| compound | symmetry | functional | remark | result |
|---|---|---|---|---|
| (H3O)Cl·H2O | Pm | r²SCAN+rVV10 | without LO-TO splitting | ω_max(Γ) 3448 cm-1 |
| tetragonal triberyllium diphosphide | P-4m2 | diffusion Monte Carlo on cohesion (with LDA's fixed nodes, against r²SCAN+rVV10) | - | diffusion Monte Carlo correction to the cohesive energy -0.43 eV per atom |
| monoclinic ReP2O7 | P2_1 | r2SCAN meta-GGA | - | maximum atomic magnetic moment μ_max 1.47 μB; magnetic polarization J 0.00 T; ferromagnetic stabilization energy relative to the lowest competing magnetic order -14 meV per magnetic atom |
| NaCu4As2 | P-3m1 | r2SCAN meta-GGA | - | ρ_calc 5.99 g/cm³; E_coh per atom 3.36 eV per atom; density of states at the Fermi energy 0.282 per eV per atom |
| monoclinic WTeSe | Pm | r²SCAN+rVV10 | - | volume 23 Å^3/atom |
| orthorhombic Mn2Se2S | Fddd | r2SCAN meta-GGA | - | formation energy -0.8 eV per atom |
| hexagonal LiBaP | P-6m2 | r²SCAN+rVV10 | - | net spin moment 0.0 Bohr magnetons per atom |
| monoclinic NaFeAs2O7 | P2_1 | r²SCAN+U | - | formation energy -1.6 eV per atom |